First-principles data

## C [Fd-3m], interstitial Zn, charge -1, 1 unpaired electron, no free-carrier scattering, 1e20 defects/cm³
PBEsol (partly with r2SCAN force constants) + T-matrix and Boltzmann transport results
remark: the same calculation in r2SCAN missed its lab check on dopants that give free carriers; leaves out scattering by the defect's spin or reorientation; from a small supercell, whose images affect the defect strongly
mean phonon-defect scattering rate τ⁻¹ at a frequency of 4 THz: 3.0 ns⁻¹
mean phonon-defect scattering rate τ⁻¹ at a frequency of 6 THz: 97 ns⁻¹
mean phonon-defect scattering rate τ⁻¹ at a frequency of 8 THz: 510 ns⁻¹
mean phonon-defect scattering rate τ⁻¹ at a frequency of 12 THz: 93 ns⁻¹
mean phonon-defect scattering rate τ⁻¹ at a frequency of 16 THz: 180 ns⁻¹
mean phonon-defect scattering rate τ⁻¹ at a frequency of 24 THz: 160 ns⁻¹

## gallium arsenide, As-site Sn (Sn_{As}), charge state -1, free-carrier scattering neglected, defect concentration 1 × 10²⁰ cm⁻³
r2SCAN + T-matrix and Boltzmann transport results
remark: this method missed its lab check on dopants that give free carriers; the defect's scattering is probably a little low
mean phonon-defect scattering rate τ⁻¹ at a frequency of 0.5 THz: 0.012 ns⁻¹
mean phonon-defect scattering rate τ⁻¹ at a frequency of 1 THz: 0.27 ns⁻¹
mean phonon-defect scattering rate τ⁻¹ at a frequency of 1.5 THz: 3.5 ns⁻¹
mean phonon-defect scattering rate τ⁻¹ at a frequency of 2 THz: 62 ns⁻¹
mean phonon-defect scattering rate τ⁻¹ at a frequency of 3 THz: 35 ns⁻¹
mean phonon-defect scattering rate τ⁻¹ at a frequency of 4 THz: 2.4 ns⁻¹